{"formula": "bare MgO(100)", "case": "ligand transfer O* + PCl3 → O-PCl2* + Cl*, which hands Cl to a top Mg atom (originally bonded to 5 O), 1.41 nm² cell", "xc": "r2SCAN+rVV10", "remark": "the saddle covers only a later part of the step; the saddle may be that of another motion", "chlorine-magnesium distance in the transition-state geometry, for the bond that forms [Å]": 2.35, "phosphorus-oxygen distance in the transition-state geometry, for the bond that forms [Å]": 1.60, "P-Cl separation at the saddle point (bond broken in the reaction) [Å]": 4.99, "ν_imag of the transition state (lower bound) [cm^-1]": 37}